{"compound": "magnesium impurity at the CSL Σ3 (112)[11̄0] symmetric tilt boundary in face-centred cubic aluminum", "system": "areal solute density 1/0.78 nm⁻²", "method": "r2SCAN meta-GGA", "remark": "not checked against measurements", "free surface segregation energy E_seg (bulk Al substitutional reference, most stable site on either fracture surface, exothermic negative) [eV]": -0.40}